DFT results

According to r²SCAN+rVV10, the (001) surface plane of In<sub>3</sub>GaSb<sub>4</sub> [I-42m, no. 121] has a surface energy of 0.73 J/m2.
At the r2SCAN level, the (011) surface plane of BaCaGdNbO<sub>6</sub> [P222, no. 16] shows a surface energy of 1.03 J/m2.
At the r2SCAN level, the (2-1-13) surface plane of Ta<sub>6</sub>C<sub>3</sub>N [R3, no. 146] shows a surface energy of 2.76 J/m2.
At the r2SCAN level, the (201) surface plane of V<sub>6</sub>CoPd [Pm-3, no. 200] shows a surface energy of 2.67 J/m2.
According to r2SCAN, the (001) surface of Ga16MoTe7Se32 [I4/m] has a surface energy of 0.59 J/m2.
At the LDA level, the (001) surface plane of Bi<sub>3</sub>TeS<sub>6</sub> [P2<sub>1</sub>/m, no. 11] shows a surface energy of 0.27 J/m2.
According to r2SCAN, the (011) surface of HfSi2O6 [C2/c] has a surface energy of 1.46 J/m2.
At the r2SCAN level, the (110) surface of Be8Cd7ZnSn16P32 [P-4] shows a surface energy of 0.82 J/m2.
At the r2SCAN level, the (100) surface plane of BaCa<sub>7</sub>F<sub>16</sub> [Fm-3m, no. 225] shows a surface energy of 1.09 J/m2.
According to r2SCAN, the (11-3) surface plane of CaRh<sub>3</sub>P<sub>2</sub> [C2/m, no. 12] has a surface energy of 1.34 J/m2.
According to r2SCAN, the (103) surface plane of CaZr<sub>2</sub>Ir<sub>2</sub> [I4/mmm, no. 139] has a surface energy of 1.31 J/m2.
According to r2SCAN, the (301) surface plane of Ca<sub>2</sub>InPN<sub>4</sub> [I-4, no. 82] (remark: may be polar) has a surface energy of 1.45 J/m2.
According to r2SCAN, the (101) surface plane of La<sub>2</sub>Pd<sub>2</sub>Ge [C2/c, no. 15] has a surface energy of 0.96 J/m2.
At the r2SCAN level, the (021) surface plane of Fe<sub>2</sub>CoGe [Pmmn, no. 59] shows a surface energy of 1.52 J/m2.
At the r2SCAN level, the (001) surface plane of weberite Na<sub>2</sub>NiCrF<sub>7</sub> shows a surface energy of 0.80 J/m2.
According to r2SCAN, the (11-24) surface plane of ZrTiAl [P6<sub>3</sub>/mmc, no. 194] has a surface energy of 1.90 J/m2.
According to r2SCAN, the (112) surface of InAsO4 [Cmcm] has a surface energy of 0.69 J/m2.
According to r2SCAN, the (311) surface plane of NbN [Fm-3m, no. 225] (remark: perhaps lowered by a distortion) has a surface energy of 1.77 J/m2.
According to r²SCAN+rVV10, the (100) surface plane of HgCd<sub>3</sub>Te<sub>4</sub> [P-43m, no. 215] has a surface energy of 0.44 J/m2.
According to r2SCAN, the (110) surface plane of ZnNiGeO<sub>4</sub> [P4<sub>1</sub>22, no. 91] has a surface energy of 1.31 J/m2.
According to r2SCAN, the (110) surface plane of Si has a surface energy of 1.73 J/m2. Experimentally, it has a surface energy of 1.81 J/m² (single crystal, (110) face, double cantilever beam).
According to r2SCAN, the (21-31) surface plane of ScMgIn [P-62m, no. 189] has a surface energy of 1.12 J/m2.
At the PBEsol level, the (001) surface of TiTa4W3 [Pmmm] shows a surface energy of 2.80 J/m2.
At the r2SCAN level, the (100) surface plane of Ho<sub>5</sub>Os<sub>2</sub>Te<sub>2</sub> [Cmce, no. 64] shows a surface energy of 0.31 J/m2.
At the r2SCAN level, the (0001) surface plane of Ca<sub>7</sub>Cu<sub>16</sub>MgS<sub>16</sub> [P-3m1, no. 164] shows a surface energy of 0.43 J/m2.
According to r²SCAN+U, the (0001) surface plane of NiSnO<sub>3</sub> [R-3, no. 148] has a surface energy of 1.00 J/m2.
According to r²SCAN+rVV10, the (201) surface plane of Sb<sub>3</sub>Te<sub>2</sub>Se<sub>2</sub> [C2/m, no. 12] has a surface energy of 0.29 J/m2.
According to r²SCAN+rVV10, the (103) surface of LiPbInO4 [P4322] (remark: may be polar) has a surface energy of 1.24 J/m2.
According to r2SCAN, the (111) surface plane of Zr<sub>3</sub>Zn<sub>2</sub>O [P4<sub>1</sub>32, no. 213] has a surface energy of 1.70 J/m2.
At the r²SCAN+rVV10 level, the (20-1) surface of Li2Sn2S3 [C2/m] shows a surface energy of 0.34 J/m2.
At the r²SCAN+U level, the (31-2) surface plane of Ca<sub>4</sub>MnO<sub>5</sub> [C2/m, no. 12] shows a surface energy of 0.76 J/m2.
According to r2SCAN, the (20-21) surface plane of Ti<sub>2</sub>Ni<sub>3</sub>Si [P6<sub>3</sub>/mmc, no. 194] has a surface energy of 2.43 J/m2.